Simulation summary

[DFT-PBEsol] cubic intermetallic Ti2TcAl [Fm-3m, #225]: PBEsol (∂P/∂T)_V at 300 K = 4.22 MPa/K
[DFT-PBEsol] tetragonal intermetallic LaPd2Ga2 [P4/nmm, #129]: PBEsol (∂P/∂T)_V at 300 K = 4.05 MPa/K
[DFT-PBEsol] SmB2C2 [P4/mbm]: PBEsol (∂P/∂T)_V at 300 K = 2.78 MPa/K, absolute value of the average CLTE at 300 K, calculated with PBEsol = 5.9 ×10⁻⁶ K⁻¹
[DFT-PBEsol] hexagonal thorium platinum germanide (Th2PtGe2) [P6_3mc, #186]: PBEsol (∂P/∂T)_V at 300 K = 3.08 MPa/K, magnitude of the PBEsol isochoric thermal pressure coefficient γ_V at 300 K = 3.08 MPa/K
[DFT-PBEsol] CaPb3Te4 [Pm-3m]: PBEsol (∂P/∂T)_V at 300 K = 2.17 MPa/K
[DFT-PBEsol] BaC6 [R-3m]: PBEsol (∂P/∂T)_V at 300 K = 1.49 MPa/K
[DFT-PBEsol] tetragonal TbOsPO [P4/nmm, #129]: PBEsol (∂P/∂T)_V at 300 K = 2.58 MPa/K, absolute value of the average CLTE at 300 K, calculated with PBEsol = 7.1 ×10⁻⁶ K⁻¹
[DFT-PBEsol] cubic zirconium phosphide (ZrP) [Fm-3m, #225]: PBEsol (∂P/∂T)_V at 300 K = 3.67 MPa/K